We ran MN15-L on MgHgS2 (space group Pmn21) (remark: doubtful) and found that its direction-averaged hole mass m_h (harmonic mean) is 0.668 m0.

When Zr2Ti2SnSb (space group I4mm) is calculated with r²SCAN, the mass per unit volume is 6.920 g cm⁻³, the average nearest-neighbor distance is 2.865 Å, the a is 3.985 Å, the c lattice constant is 15.68 Å and the average Sn-site bond length (9 nearest neighbors) is 2.898 Å.

We ran AM05 on Cd₄SnS₅ (space group I4/mmm) and found that its DOS near E_F (about ±0.2 eV) is 0.111 states/eV per atom.

When La₂Y₂PSbBi₂ (space group P2/m) is calculated with HSE06, the DOS near E_F (about ±0.4 eV) is 0.113 states/eV per atom and the enthalpy of mixing ΔH_mix from the P2/m end members La₄PSbBi₂ and Y₄PSbBi₂ is 23.16 meV atom⁻¹.

When GaGeP (space group P3m1) is calculated with PET-MAD-S 1.6 (machine-learned potential), the G_H is 44.95 GPa, the isotropic Young's modulus in the Voigt–Reuss–Hill (VRH) scheme is 111.7 GPa, the C11 is 139.5 GPa, the C12 is 43.61 GPa, the C13 is 33.27 GPa and the C33 is 152.3 GPa.

When Sr₂Ir₃Ge (space group R3̄m) is calculated with PBEsol, the bulk modulus is 139 GPa.

We ran HSE06+D3(BJ) on hafnium triselenide (space group P2₁/m) and found that its calculated E_g (direct) is 1.015 eV.

When Rh₄Sn₃Pb₅ (space group P4̄3m) (-1.2% axial strain in the [110] direction) is calculated with PBEsol, the calculated bandgap is 0.00 eV.

We ran PBEsol on Sc5Co4Cu (space group P4/mmm) and found that its C33 is 193.6 GPa, its C44 is 54.89 GPa, its Poisson's ratio ν_H in the Hill approximation is 0.305, its longitudinal wave velocity of the polycrystalline aggregate is 5.783 km s⁻¹, its transverse sound velocity v_t of the polycrystalline aggregate is 3.060 km s⁻¹ and its θ_D from elastic constants is 413.8 K.

We ran PBEsol on RhAg (space group Pm3̄m) and found that its magnetization M is 0.54 μ_B/atom.

When SnGe₇Si₄ (space group P3m1) is calculated with mBEEF (remark: doubtful: the cell isn't fully relaxed), the formation energy from the elements is 0.08 eV per atom.

When KBaBiI₆ (space group P312) is calculated with r²SCAN (remark: without LO-TO splitting), the highest-frequency Γ mode without LO–TO splitting is 116 cm-1.

When indium orthoarsenate (space group I4₁/amd) is calculated with SevenNet-0 (machine-learned potential) (remark: without LO-TO splitting), the highest-frequency Γ mode without LO–TO splitting is 844 cm-1.

We ran HSE06 on Cd₃HgBi₄As₄ (space group P3m1) and found that its formation energy from the elements is 0.07 eV per atom.

We ran HSE06 on RbNaI₂O₆ (space group Pm) and found that its calculated bandgap is 4.06 eV.

We ran HSE06 on ScPtNi2 (space group P4/mmm) (at 10 GPa) and found that its magnetization M is 0.17 μ_B/atom.

When PdCd2 (space group I4/mcm) (on the lattice of PdIn2) is calculated with WC, the DOS near E_F (about ±0.4 eV) is 0.316 states/eV per atom.

We ran LDA+U on MgZnCd₂Te₄ (space group Pm) and found that its average volume per atom is 31.2 A^3/atom.

When Ti₃Fe₂Zn (space group P4/mmm) (at 5 GPa) is calculated with PBEsol (remark: without LO-TO splitting), the highest-frequency Γ mode without LO–TO splitting is 360 cm-1.

We ran AM05 on Hf₃Si (space group Pm3̄m) and found that its formation energy from the elements is -0.34 eV per atom.

When TaAu5 (space group C2/m) is calculated with HSE06, the minimum optical phonon frequency ω_min at the Γ point (imaginary modes negative) is 57.47 cm-1.

We ran RPA@r2SCAN on Pt2AgAu5 (space group I4/mmm) and found that its enthalpy of mixing ΔH_mix from the Pm3̄m end members PtAg₃ and PtAu₃ is -12.05 meV atom⁻¹.

We ran HSE06 on TiAgCu₄ (space group F4̄3m) and found that its DOS near E_F (about ±0.2 eV) is 0.475 states/eV per atom.

When ScTe₂ (space group P1̄) is calculated with PBEsol, the average volume per atom is 28.6 A^3/atom.

We ran PBEsol+DMFT on MnPd₂ (space group Immm) (remark: not the ground state) and found that its highest long-lived on-site d-electron moment in the paramagnetic (PM) phase is 4.033 Bohr magnetons and its maximum equal-time d-shell moment is 4.115 Bohr magnetons.

We ran LDA on ZrRh2 (space group Fd-3m) (remark: doubtful: it includes the strain energy of another functional's geometry) and found that its formation energy from the elements is -0.60 eV per atom.

When MoRu (space group P4/nmm) is calculated with PBEsol, the average volume per atom is 14.7 A^3/atom.

When In₄AsPSb₂ (space group I4̄) is calculated with LDA, the average volume per atom is 29.6 A^3/atom.

When Ti₅Sn (space group Cmmm) is calculated with LDA, the DOS near E_F (about ±0.2 eV) is 1.261 states/eV per atom.

When lithium gallium diselenide (space group P4̄m2) is calculated with vdW-DF-C09, the m_e* is 0.16 m0.

We ran PBEsol on LaCuSi₂ (space group R3̄m) and found that its θ_D from elastic constants is 345.5 K.

When FeSbS (space group Pmn2₁) is calculated with r²SCAN, the DOS near E_F (about ±0.2 eV) is 0.170 states/eV per atom, the spin polarisation of the electronic states near the Fermi level is 3.05 % and the largest on-site spin moment is 1.021 Bohr magnetons.